First-principles data

monoclinic Ti3Nb2Ni9In5 in C2, #5; r²SCAN; formation enthalpy -0.28 eV atom⁻¹